DFT results

monoclinic Ba2Ag2Sn [C2/c, #15], (010) surface plane, 12.6 Å thick by DFT (r2SCAN) -> surface energy 0.69 J m-2